Simulation summary

Q: What does DFT-HSE06 give for Pca2₁ Hf0.5Zr0.5O2 with 6.25% Ag on cation sites, compensated by vacancies on 4.69% of O sites (stress-free, one quasi-random Hf15Zr15Ag2O61 cell) (remark: not checked against measurements)?
A: The lattice constant a is 5.243 Å, the b is 5.057 Å and the c-axis lattice parameter is 5.108 Å.

Q: What does RPBE at r2SCAN's lattice give for P_Al in alpha-Al2O3 (charge -4, C1 symmetry, atom: the defect's P, with 2 O and 2 Al as neighbours)?
A: The Einstein frequency along the stiffest axis (all other atoms fixed) is 454 cm^-1.

Task: estimate the RPBE//rev-vdW-DF2 result for CH3I on (110)-oriented tetragonal MoSi2 with a mixed Mo/Si terminating layer (remark: the same calculation in rev-vdW-DF2 missed its lab check on binding energies).
Answer: adsorption Gibbs free energy ΔG_ads(T, p) at T = 200 °C and p = 10 Pa, harmonic approximation 0.78 eV, adsorption Gibbs free energy ΔG_ads(T, p) at T = 300 °C and p = 10 Pa, harmonic approximation 1.01 eV and adsorption Gibbs free energy ΔG_ads(T, p) at T = 400 °C and p = 10 Pa, harmonic approximation 1.23 eV

Q: What does RPBE on r2SCAN geometries give for La_Si in TaSi2 (P6222, No. 180) (rich limits set by the pure elements or spontaneous vacancies, ignoring other compounds) (remark: not checked against measurements)?
A: The dissolution energy of La from bulk La (Ta-rich) is 4.20 eV and the dissolution energy of La from bulk La (Si-rich) is 4.87 eV.

Task: estimate the harmonic transition-state theory on RPBE//rev-vdW-DF2 result for the reaction Ni(iPr-dad)2* → Ni(iPr-dad)* + iPr-dad* on Ni/Si-terminated NiSi(111) precovered with 2.6 H per nm² (1.54 nm² cell, iPr-dad: 1,4-diisopropyl-1,4-diazabutadiene) (remark: the layer rearranges into a higher form than its reference, and a lower one may exist; DFT didn't follow the whole path; the saddle is mainly another motion than the bond's breaking; may be too fast, as any rise to the separated fragments isn't counted; the reactant is unbound in this method, so this means little).
Answer: log10 of the forward rate coefficient in s⁻¹ at 200 °C -6.5, log10 of the forward rate coefficient in s⁻¹ at 300 °C -3.3 and log10 of the forward rate coefficient in s⁻¹ at 400 °C -1.0

Task: estimate the DFT-HSE06 result for a Ga vacancy near the interface of pseudomorphic Al0.5Ga0.5N on GaN(0001) (3.5 Å into the Al0.5Ga0.5N from interface 2, the N face, (000-1), of GaN against Al0.5Ga0.5N, at a site bonded to 4 N) (remark: one site in one model; this method missed its lab check).
Answer: vertical charge transition level above the GaN VBM (charge -2 → -3) 2.80 eV, ionic relaxation energy in charge state -3 after a vertical transition from charge state -2 0.78 eV, vertical charge transition level above the GaN VBM (charge -3 → -2) 1.41 eV, ionic relaxation energy in charge state -2 after a vertical transition from charge state -3 0.61 eV and total mass-weighted displacement, -2/-3 1.5 amu^½ Å

Q: What does HSE06 on r2SCAN geometries give for an O atom (bonded to 2 In and 1 Ga at 1.79 to 2.43 Å) in amorphous In-Ga-O with In:Ga = 2:1 (defect-free, quenched sample 3) (remark: such values missed their lab check; a learned potential made the glass)?
A: The ¹⁷O QCC (C_Q) is 5.62 MHz.

Q: What does HSE06 (partly with r2SCAN force constants) + T-matrix and Boltzmann transport give for Fe_i in m-ZrO2 (charge +3, 3 unpaired electrons, no free-carrier scattering, 1e20 defects/cm³, averaged over directions) (remark: the same calculation in r2SCAN missed its lab check on dopants that give free carriers; the defect's scattering is probably a little low; leaves out scattering by the defect's spin or reorientation; the host's anharmonic force constants fit less well than usual)?
A: The suppression of the phonon thermal conductivity at 300 K is 18 % and the increase in inverse thermal conductivity at 300 K is 20 m K/kW.

Task: estimate the DLPNO-CCSD(T)/CBS//B3LYP-D4 plus ωB97M-V/SMD solvation result for Si–Si bond rupture by HF in an aqueous medium for silicon modeled as SiH3-SiH3 (2 further explicit waters, etchant at 1 mol/L, associative path) (remark: this method missed its lab check).
Answer: G(reactant complex) − G(separated reactants) at 25 °C 30.5 kJ/mol, ΔG_TS1 vs. isolated reactants (Si–F bond making plus 2 H transfers, T = 25 °C) 131.4 kJ/mol, ΔG(separated reactants → intermediate adduct) at 25 °C 125.2 kJ/mol, relative Gibbs free energy of transition state 2 at 25 °C (Si–Si bond cleavage and H transfer, separated reactants taken as zero) 131.0 kJ/mol and relative free energy of the product complex (PC) at 25 °C, with the sum of the isolated reactants set to zero -59.5 kJ/mol

Q: What does optB88-vdW on rev-vdW-DF2 geometries give for an ordered monolayer of the phosphonic acid C18H39O3P (R-PO(OH)2 → RPO3H* + ½ H2, R = octadecyl) on clean palladium (111) surface (remark: this kind of calculation missed its lab check; r2SCAN+rVV10's magnetism here may be an artefact; at one density or more, without spin, though the layer may be magnetic)?
A: The surface coverage that minimizes the energy per molecule (out of 3.81, 4.36 and 5.09) is 3.81 molecules/nm².

Q: What does r2SCAN+rVV10//rev-vdW-DF2 give for the reaction Rh(acac)(cod)* → Rh(acac)* + cod* on Rh(211) precovered with 11.2 B per nm² (1.78 nm² cell, acac: acetylacetonate, cod: 1,5-cyclooctadiene) (remark: the same calculation in rev-vdW-DF2 missed its lab check on clean surfaces' barriers; the barrier may be far too high, as the path may not begin at the reactant's lowest pose; the clean surface was searched harder than the layer; DFT didn't follow the whole path; the slab's lower magnetic state isn't used; it binds differently on the clean surface)?
A: The transition-state energy relative to that on the clean surface, both referenced to the gas phase is 0.84 eV.

Task: estimate the rev-vdW-DF2 result for the band of the symmetric stretch of H bonded to two B (the higher in wavenumber of 2 such; one mode per cell) at the reacting site after the step Si-H* + B2H6 → Si-B2H5* + H2 on Si(100)-(2×1), with one H on each dimer atom (1.2 nm² cell) (remark: not checked against measurements; the product may have lower forms).
Answer: infrared band strength per cell for out-of-plane polarisation 0.0 km/mol

Q: What does HSE06 on r2SCAN geometries give for an O atom (bonded to 2 In, 1 Ga and 1 Zn at 1.89 to 2.28 Å) in amorphous oxide with a metal composition of In:Ga:Zn = 3:2:1 (defect-free, quenched sample 5) (remark: such values missed their lab check; a learned potential made the glass)?
A: The ¹⁷O QCC (C_Q) is -2.65 MHz.

Task: estimate the r2SCAN+rVV10 result for HfO2:(Si,Ti) in the polar Pca2₁ phase, on 3.12% and 3.12% of cation sites respectively (stress-free, one quasi-random Hf30SiTiO64 cell, uniform polarization reversal with the polar and spacer layers swapping roles).
Answer: cell volume per cation at the saddle point 34.63 Å3 and calculated bandgap (at the transition state) 3.77 eV

Task: estimate the ωB97X-D3(BJ) result for the formation of Ir(PF3)4 and NH3 from IrH(PF3)4 and NH2 via gas-phase abstraction.
Answer: activation entropy at 298 K and 1 bar relative to the separated reactants on the doublet surface -139.8 J/(mol K) and ZPE correction to the doublet barrier height measured from the isolated reactants 4.7 kJ/mol

Q: What does r2SCAN-D4/SMD//B3LYP-D4 with no outer waters give for the aqueous conversion of [WOF(OH)3]⁻ (distorted trigonal bipyramidal, doublet) to [WOF(OH)3(H2O)]⁻ (octahedral, doublet) (balanced by liquid water) (remark: not checked against measurements)?
A: The standard Gibbs free energy change at 25 °C is 7.5 kJ/mol.

Q: What does r2SCAN+rVV10 give for polar orthorhombic Hf0.5Zr0.5O2 (Pca2₁) with N on 3.12% of anion sites, charge-compensated by vacancies on 1.56% of O sites ((111) film at +2% biaxial strain, one quasi-random Hf16Zr16O61N2 cell) (remark: not checked against measurements)?
A: The mean static dielectric constant at fixed strain is 25.3, the ε⊥ (static, normal to the film plane, fixed strain) is 23.5, the ε∞ (mean) is 4.96, the κ along the long axis a (static, fixed strain) is 21.6, the static dielectric tensor component ε22 at constant strain is 26.5 and the static dielectric constant along the polar c axis at fixed strain is 27.8.

Q: What does DFT-HSE06 give for WSe2 (2H, freestanding monolayer, 2% biaxial compression) with Ti in place of one W atom (remark: such values missed their lab check)?
A: The E(+/0) - E_VBM is -0.11 eV, the E_CBM - E(+/0) is 2.26 eV, the (+1/0) charge transition level relative to the vacuum level is -5.51 eV, the E(0/-) - E_VBM is 0.72 eV, the E_CBM - E(0/-) is 1.43 eV and the (0/-1) charge transition level relative to the vacuum level is -4.68 eV.

Q: What does rev-vdW-DF2 give for an ordered monolayer of the phosphonic acid C11H25O3P (R-PO(OH)2 → RPO3H* + ½ H2, R = undecyl) on clean platinum (111) surface (remark: not checked against measurements; a small difference, which magnifies errors; at one density or more, includes a rearrangement of the surface)?
A: The energy change per molecule added on taking the packing density from 4.28 to 5.00 per nm² (negative if energy is released) is -1.6 eV.

Q: What does HSE06 on r2SCAN geometries give for an O atom (bonded to 1 In and 2 Ga; 3.43 Å from the defect) at two interstitial H from a split H2 (charge 0; as one H on metal and a hydroxyl; the metals nearest to either H are Zn at 1.9 Å, In at 1.9 Å, Ga at 2.4 Å, In at 2.5 Å and Zn at 3.2 Å) in low-density a-InGaZnO4 (ρ = 4.75 g/cm³) (remark: such values missed their lab check; a learned potential made the glass)?
A: The ¹⁷O QCC (C_Q) is 5.86 MHz.

Task: estimate the DFT-HSE06 result for an O vacancy near the interface of GeO2 on Ge(111) (3.0 Å into the amorphous GeO2 from interface 1, at a site bonded to 2 Ge) (remark: one site in one model).
Answer: total spin magnetisation in charge state 0 0.00 μ_B and shortest Ge–Ge internuclear distance across the vacancy with defect charge q = 0 2.55 Å

Q: What does LAK on r2SCAN geometries give for an In atom (bonded to 5 O; 3.06 Å from the defect) at interstitial H (charge -1; as H on metal; nearest metals Ga at 1.6 Å, Ga at 2.0 Å, Ga at 2.9 Å, Ga at 3.0 Å and In at 3.1 Å) in amorphous In-Ga oxide (In:Ga = 1:2) (remark: such values missed their lab check, which had only other elements; a learned potential made the glass; usually not the lowest form at this charge)?
A: The QCC C_Q for In-115 is -147 MHz.

Q: What does PBEsol + non-self-consistent spin-orbit coupling on rescaled r2SCAN geometries give for a free-standing 1.26 nm thick (101) film of Ru2Al3 (I4/mmm) (21 atomic layers, both faces Al-terminated and cut 0.58 Å above the next Al layer, 300 K, current along [1-1-1]) (remark: not checked against measurements)?
A: The ballistic conductance per unit width is 4.97 G₀/nm, the conductance per unit cross-section in the ballistic limit is 0.306 ×10¹⁵ S/m², the (G_bal/A)/(G_bal/A)_bulk is 0.961 and the ratio of electrical conductivity to that of the bulk for a common constant relaxation time is 0.722.

Task: estimate the DFT-r2SCAN result for an O atom (bonded to 4 In; 3.05 Å from the defect) at interstitial H (charge +1; as a hydroxyl; nearest metals In at 2.6 Å, In at 2.6 Å, In at 2.6 Å, Ga at 2.7 Å and In at 2.8 Å) in amorphous In-Ga-Zn oxide (In:Ga:Zn = 3:1:1) (remark: not checked against measurements; a learned potential made the glass; includes a lasting rearrangement of the glass; without the cell's charged background, about 0.2 eV higher per unit of positive charge; with the core hole its sign may differ).
Answer: initial-state chemical shift of the O 1s binding energy from its mean in the defect-free film 0.25 eV and O 1s binding energy shift in the initial-state approximation, relative to the same atom without the defect 0.07 eV